Ge-Ge bond oxidation of GeH(GeH3)2-GeH3 (germanium cluster model) by H2O2 with NH3 in aqueous solution, 1 mol dm⁻³ preassociated etchant, 3 further water molecules treated explicitly, oxidation in one elementary step by PBE0-D3(BJ)/SMD//B3LYP-D4 (remark: this method missed its lab check) -> free energy of the pre-reaction complex with respect to the isolated reactants at 25 °C 18.9 kJ mol⁻¹, activation Gibbs energy ΔG‡ with respect to separated reactants, 2 Ge–O bonds forming as Ge–Ge and O–O bonds break, 25 °C 131.7 kJ mol⁻¹, Gibbs free energy change from the separated reactants to the product complex at 25 °C -301.5 kJ mol⁻¹
Si–H bond scission by F⁻(aq) in the silicon model cluster Si(SiH3)3–H, associative pathway, 2 additional explicit waters, etchant concentration 1 mol/L by PBE0-D3(BJ)/SMD//B3LYP-D4 (remark: this method missed its lab check) -> free energy of the pre-reaction complex with respect to the isolated reactants at 25 °C 34.7 kJ mol⁻¹, relative Gibbs energy of TS1 (Si-F formation, 25 °C, separated reactants taken as zero) 56.8 kJ mol⁻¹, G_rel of the intermediate (adduct, 25 °C, separated reactants as reference) 47.9 kJ mol⁻¹, relative Gibbs energy of TS2 (Si-H cleavage and H transfer, 25 °C, separated reactants = 0) 103.0 kJ mol⁻¹, Gibbs free energy change from the separated reactants to the product complex at 25 °C 13.3 kJ mol⁻¹
cleavage of the Si–N bond in the silicon nitride model cluster Si(NHSiH3)F2-NHSiH3 by aqueous OH⁻ in the presence of N(CH3)4⁺, with 3 extra water molecules treated explicitly, 1 mol L⁻¹ preassembled etchant, via an associative pathway by PBE0-D3(BJ)/SMD//B3LYP-D4 (remark: this method missed its lab check) -> free energy of the pre-reaction complex with respect to the isolated reactants at 25 °C 20.6 kJ mol⁻¹, ΔG of the first intermediate (adduct) vs. separated reactants at 25 °C -47.4 kJ mol⁻¹, G_rel of the 2nd TS (H transfer, 25 °C, reference: reactants at infinite separation) -3.8 kJ mol⁻¹, ΔG(IM2) relative to isolated reactants (adduct, T = 25 °C) -2.7 kJ mol⁻¹, Gibbs free energy change from the separated reactants to the product complex at 25 °C -71.3 kJ mol⁻¹
hydrolytic cleavage of the Si-P linkage of Si(OH)3-PH2 in water (cluster model of P-doped Si), associative reaction in pure water with 3 more waters included explicitly by PBE0-D3(BJ)/SMD//B3LYP-D4 (remark: this method missed its lab check) -> free energy of the pre-reaction complex with respect to the isolated reactants at 25 °C 6.4 kJ mol⁻¹, relative Gibbs energy of TS1 (Si-O formation, 25 °C, separated reactants taken as zero) 60.0 kJ mol⁻¹, ΔG of the first intermediate (adduct) vs. separated reactants at 25 °C 53.6 kJ mol⁻¹, ΔG(TS2, Si–P cleavage + H transfer) vs. separated reactants at 25 °C 83.0 kJ mol⁻¹, Gibbs free energy change at 25 °C from the separated reactants to the second intermediate, with the bond broken and a new group bonded to the central atom 51.3 kJ mol⁻¹, TS3 free energy referenced to the free reactants (H transfer, 25 °C) 61.6 kJ mol⁻¹
aqueous-phase Si–Si bond scission in the SiF3-SiH3 cluster model of Si through acid hydrolysis by H3O⁺, associative pathway, 3 additional explicit waters, etchant concentration 1 mol/L by ωB97M-V/SMD//B3LYP-D4 (remark: this method missed its lab check; probably too high, as the hydronium must stay beside the bond) -> free energy of the pre-reaction complex with respect to the isolated reactants at 25 °C 37.9 kJ mol⁻¹, Gibbs free energy of the first transition state (Si-O bond formation and H transfer) relative to the separated reactants at 25 °C 97.4 kJ mol⁻¹, G_rel of the intermediate (adduct, 25 °C, separated reactants as reference) 66.1 kJ mol⁻¹, Gibbs energy ΔG of the second TS (silicon–silicon bond cleavage and hydrogen transfer) relative to the separate reactants at 25 °C 169.8 kJ mol⁻¹, Gibbs free energy change from the separated reactants to the product complex at 25 °C -60.8 kJ mol⁻¹
OH⁻-induced splitting of Hf(OH)3-OHf(OH)3 (HfO2 model cluster) at its Hf–O bond under aqueous conditions, 4 more waters included explicitly, 1 mol dm⁻³ etchant, proceeds by hydrolysis by ωB97M-V/SMD//B3LYP-D4 (remark: this method missed its lab check; includes the metal's uptake of water; the metal may hold too few waters; forms with a further bridge, which can be much lower, were left out) -> free energy of the pre-reaction complex with respect to the isolated reactants at 25 °C -159.1 kJ mol⁻¹, activation free energy ΔG‡ for breaking the Hf-O bond at 25 °C (referenced to infinitely separated reactants) -102.7 kJ mol⁻¹, Gibbs free energy change from the separated reactants to the product complex at 25 °C -137.8 kJ mol⁻¹
Ge-Ge scission by NH2O⁻(aq) (Ge model cluster: GeH(OH)2-GeH3), associative pathway, 3 additional explicit waters, etchant concentration 1 mol/L by PBE0-D3(BJ)/SMD//B3LYP-D4 (remark: this method missed its lab check) -> free energy of the pre-reaction complex with respect to the isolated reactants at 25 °C -1.5 kJ mol⁻¹, ΔG of the first intermediate (adduct) vs. separated reactants at 25 °C 10.7 kJ mol⁻¹, relative Gibbs energy of TS2 (Ge-Ge cleavage, 25 °C, separated reactants = 0) 71.5 kJ mol⁻¹, Gibbs free energy change at 25 °C from the separated reactants to the second intermediate, with the bond broken and a new group bonded to the central atom 50.6 kJ mol⁻¹, TS3 free energy referenced to the free reactants (H transfer, 25 °C) 67.0 kJ mol⁻¹, Gibbs free energy change from the separated reactants to the product complex at 25 °C 11.2 kJ mol⁻¹
aqueous-phase Si–Sb bond cleavage of Si(OH)3–SbH2 by the OH⁻ anion (cluster model of Si doped with Sb), associative pathway, 3 additional explicit waters, etchant concentration 1 mol/L by LC-ωPBE-D3(BJ)/SMD//B3LYP-D4 (remark: this method missed its lab check) -> free energy of the pre-reaction complex with respect to the isolated reactants at 25 °C -10.1 kJ mol⁻¹, relative Gibbs energy of TS1 (Si-O formation, 25 °C, separated reactants taken as zero) 44.3 kJ mol⁻¹, ΔG of the first intermediate (adduct) vs. separated reactants at 25 °C 8.1 kJ mol⁻¹, Gibbs free energy change at 25 °C from the separated reactants to the second intermediate, with the bond broken and a new group bonded to the central atom -57.3 kJ mol⁻¹, TS3 free energy referenced to the free reactants (H transfer, 25 °C) -20.9 kJ mol⁻¹, Gibbs free energy change from the separated reactants to the product complex at 25 °C -83.2 kJ mol⁻¹
the aqueous cleavage of the Si-Sb bond of SiH2(OH)-SbH2 (a cluster model of antimony-doped silicon) by water (helped by H3PO4), 3 further explicit waters, etchant at 1 mol/L, direct path with no adduct by ωB97M-V/C-PCM//B3LYP-D4 (remark: this method missed its lab check) -> free energy of the pre-reaction complex with respect to the isolated reactants at 25 °C 30.9 kJ mol⁻¹, Gibbs free energy of the first transition state (Si–O formation, Si–Sb cleavage and H transfer) relative to the separated reactants at 25 °C 75.1 kJ mol⁻¹, free energy at 25 °C of the bond-cleaved intermediate with a new group on the centre, relative to the isolated reactants 53.4 kJ mol⁻¹, G_rel of the 2nd TS (H transfer, 25 °C, reference: reactants at infinite separation) 65.1 kJ mol⁻¹, Gibbs free energy change from the separated reactants to the product complex at 25 °C -48.0 kJ mol⁻¹
the aqueous cleavage of the In-O bond of In(OH)2(H2O)-OIn(OH)2(H2O) (a cluster model of In2O3) by H3PO4, 3 further explicit waters, etchant at 1 mol/L, a path on which the metal first binds the new group by r2SCAN-D4/SMD//B3LYP-D4 (remark: this method missed its lab check; includes the metal's uptake of water; the metal may hold too few waters; forms with a further bridge, which can be much lower, were left out) -> free energy of the pre-reaction complex with respect to the isolated reactants at 25 °C -107.2 kJ mol⁻¹, relative Gibbs energy of TS1 (In-O formation, 25 °C, separated reactants taken as zero) -98.1 kJ mol⁻¹, relative free energy ΔG of IM1 at 25 °C (bond still intact, new ligand other than water at the metal centre, separated reactants taken as zero) -136.4 kJ mol⁻¹, Gibbs energy change from the separated reactants to transition state 2 (formation of the In–O bond accompanied by hydrogen transfer) at 25 °C -121.6 kJ mol⁻¹, ΔG of the second intermediate vs. separated reactants (bond intact, new ligand other than H2O on the metal, 25 °C) -129.1 kJ mol⁻¹, ΔG(TS3, In–O cleavage) vs. separated reactants at 25 °C -92.2 kJ mol⁻¹
aqueous acid attack by H3O⁺ on cluster-modeled SiO2 (SiF3-OSiH3) with hydrolytic Si-O bond rupture, associative pathway, 2 additional explicit waters, etchant concentration 1 mol/L by LC-ωPBE-D3(BJ)/SMD//B3LYP-D4 (remark: this method missed its lab check; probably too high, as the hydronium must stay beside the bond) -> free energy of the pre-reaction complex with respect to the isolated reactants at 25 °C 30.5 kJ mol⁻¹, ΔG of the first intermediate (adduct) vs. separated reactants at 25 °C 58.4 kJ mol⁻¹, TS2 free energy vs. free reactants (2 H transfers, 25 °C) 65.0 kJ mol⁻¹, ΔG(IM2) relative to isolated reactants (adduct, T = 25 °C) 64.0 kJ mol⁻¹, Gibbs free energy change from the separated reactants to the product complex at 25 °C 51.9 kJ mol⁻¹
W–O bond cleavage in WO2(OH)-OWO2OH (a cluster model of WO3) by HF in aqueous solution, with 4 extra explicit water molecules and 1 M etchant, route where the new group first attaches to the metal by ωB97M-V/C-PCM//B3LYP-D4 (remark: this method missed its lab check; includes the metal's uptake of water; the metal may hold too few waters; forms with a further bridge, which can be much lower, were left out) -> free energy of the pre-reaction complex with respect to the isolated reactants at 25 °C -74.7 kJ mol⁻¹, ΔG‡(TS1) relative to separated reactants (W–F formation + 2 H transfers, 25 °C) -53.3 kJ mol⁻¹, ΔG(INT) relative to isolated reactants (bond unbroken, new metal-bound group other than H₂O, T = 25 °C) -105.9 kJ mol⁻¹, G(TS2) − G(separated reactants) for the W–O bond-breaking step at 25 °C -48.4 kJ mol⁻¹, Gibbs free energy change from the separated reactants to the product complex at 25 °C -84.9 kJ mol⁻¹
HO2⁻ oxidation of the Si-Si bond in SiH3-SiH3, a cluster model of silicon, in water, stepwise oxidative pathway, 1 M etchant, 4 added explicit waters by r2SCAN-D4/SMD//B3LYP-D4 (remark: this method missed its lab check) -> free energy of the pre-reaction complex with respect to the isolated reactants at 25 °C 21.8 kJ mol⁻¹, relative Gibbs energy of TS1 (Si-O formation, 25 °C, separated reactants taken as zero) 32.3 kJ mol⁻¹, G_rel of the intermediate (adduct, 25 °C, separated reactants as reference) 23.0 kJ mol⁻¹, Gibbs free energy change from the separate reactants to transition state 2 (Si–O bond formation, Si–Si and O–O bond rupture, H transfer) at 25 °C 21.0 kJ mol⁻¹, Gibbs free energy change from the separated reactants to the product complex at 25 °C -494.8 kJ mol⁻¹
the aqueous oxidation of the Si-Sb bond of SiH2(OH)-SbH2 (a cluster model of antimony-doped silicon) by H2O2 with F⁻, 3 further explicit waters, etchant at 1 mol/L, its parts already together, multistep oxidation by ωB97M-V/SMD//B3LYP-D4 (remark: this method missed its lab check; a structure keeps a stray imaginary mode) -> free energy of the pre-reaction complex with respect to the isolated reactants at 25 °C 7.1 kJ mol⁻¹
reaction in water in which H2O2, acting with HF, oxidizes the Ge–Si bond of GeH3-SiH3 (a molecular model of SiGe), 3 more explicit waters, c(etchant) = 1 mol/L, etchant preassembled, oxidation in multiple steps by ωB97M-V/C-PCM//B3LYP-D4 (remark: this method missed its lab check) -> free energy of the pre-reaction complex with respect to the isolated reactants at 25 °C 33.5 kJ mol⁻¹, relative Gibbs energy of the intermediate (bond unbroken, 25 °C, separated reactants = 0) 119.7 kJ mol⁻¹, Gibbs energy of the second transition state relative to the separated reactants (Ge-O forms, Ge-Si breaks, O-O breaks and 2 H transfers, 25 °C) 138.4 kJ/mol, Gibbs free energy change from the separated reactants to the product complex at 25 °C -403.0 kJ mol⁻¹
cleavage of the Si–N bond in the silicon nitride model cluster Si(NHSiH3)F2-NHSiH3 by aqueous HF2⁻ in the presence of NH4⁺, with 3 extra water molecules treated explicitly, 1 mol L⁻¹ preassembled etchant, via an associative pathway by LC-ωPBE-D3(BJ)/SMD//B3LYP-D4 (remark: this method missed its lab check) -> free energy of the pre-reaction complex with respect to the isolated reactants at 25 °C 25.5 kJ mol⁻¹, relative Gibbs energy of TS1 (Si-F formation, 25 °C, separated reactants taken as zero) 37.8 kJ mol⁻¹, ΔG of the first intermediate (adduct) vs. separated reactants at 25 °C 2.4 kJ mol⁻¹, TS2 free energy vs. free reactants (2 H transfers, 25 °C) 19.0 kJ mol⁻¹, ΔG(IM2) relative to isolated reactants (adduct, T = 25 °C) -0.6 kJ mol⁻¹, ΔG(TS3, Si–F formation) vs. separated reactants at 25 °C 17.6 kJ mol⁻¹